slab model of the monoclinic Hf<sub>0.5</sub>Zr<sub>0.5</sub>O<sub>2</sub> (-111) surface (P21/c, free-standing, 6 cation layers), Hf and Zr alternating plane by plane, bare surfaces, 2 Dy on Hf sites and 1 O vacancy per 44 Å² lateral cell, dopants in the middle layers; r2SCAN+rVV10 (remark: not checked against measurements); average ECN of Dy 6.4; average bond length around dysprosium 2.257 Å; mean Dy Bader charge 2.10 e; d<sub>min</sub>(Dy–Dy) 4.01 Å; shortest Dy–V_O distance 2.14 Å; mean change in the vectors of bonds distant from the dopant sites 0.08 Å
a free-standing (-111) film of 6 cation layers cut from monoclinic (P21/c) ZrO2, bare, doped with 2 Dy for Zr and 1 O vacancy per 44 Å² cell, dopants in the outermost cation layer; r2SCAN+rVV10 (remark: not checked against measurements); average ECN of Dy 5.4; average bond length around dysprosium 2.253 Å; mean Dy Bader charge 2.11 e; d<sub>min</sub>(Dy–Dy) 3.51 Å; shortest Dy–V_O distance 2.15 Å; mean change in the vectors of bonds distant from the dopant sites 0.00 Å